Computed values

## C$_{18}$H$_{10}$F$_3$NO$_6$S$_4$ in P-1, at a pressure of 3 GPa
r2SCAN+D3(BJ) results
lowest optical phonon frequency at Γ (imaginary shown as negative): 35.01 1/cm

## CrMoN2 in P4/mmm
PBEsol+SOC results
net spin moment: 0.47 Bohr magnetons per atom

## Pd5Al3 in Cmmm
EAM (force field) results
remark: doubtful: it relaxed to a cell whose proportions differ from the given one's by over 8%
bulk modulus B: 136 GPa

## PdSiSe$_3$ in C2/m, ε_[100] = -1%, uniaxial
rev-vdW-DF2 results
electron effective mass: 0.32 m0

## In3Al2PSb4 in Cm
HSE06 hybrid DFT results
calculated direct band gap: 0.828 eV

## Zr2Fe2GeSb in I-42d
r2SCAN meta-GGA results
V/N: 18.9 A^3/atom

## barium titanium ruthenium oxide (Ba$_4$TiRuO$_8$) in Cmmm, ε_[010] = -1%, uniaxial
r2SCAN meta-GGA results
V/N: 15.3 A^3/atom

## InB3N2P2 in Pmm2, -1.5% biaxial strain in the (010) plane
r2SCAN+rVV10 results
V/N: 13.7 A^3/atom

## cubic Laves phase PuNi$_2$
MACE-MPA-0 (machine-learned potential) results
remark: doubtful: the cell is unstable against strain in DFT
arithmetic mean of the Voigt and Reuss shear moduli: 52.60 GPa
modulus of elasticity (Hill average): 140.4 GPa
elastic stiffness constant C$_{11}$: 201.8 GPa
elastic stiffness constant C$_{12}$: 112.0 GPa
elastic stiffness constant C$_{44}$: 58.42 GPa
VRH Poisson's ratio: 0.335

## D019 Ti$_3$Sn
vdW-DF3-opt1 results
remark: doubtful: it includes the strain energy of another functional's geometry
formation energy: -0.33 eV atom⁻¹

## In$_2$Pb$_3$S$_3$Te$_3$ in R3m
DFT-LDA results
remark: doubtful: it includes the strain energy of another functional's geometry
formation energy: -0.36 eV atom⁻¹

## WSn3S4Se4 in Pm
rev-vdW-DF2 results
V/N: 24.3 A^3/atom

## PtCu6Al7 in P2/m
MS-B86bl results
V/N: 13.3 A^3/atom

## VCrIr$_6$ intermetallic in P4/mmm
DFT (PBEsol) results
net spin moment: 0.17 Bohr magnetons per atom

## PbGe7SeTe7 in Cm, -4.5% uniaxial strain along [100], other dimensions held
r2SCAN meta-GGA results
electron effective mass: 0.37 m0

## La$_4$Ir$_3$Zn intermetallic in Pmm2, ε_[100] = +3%, uniaxial
PET-MAD-S 1.6 (machine-learned potential) results
V/N: 24.4 A^3/atom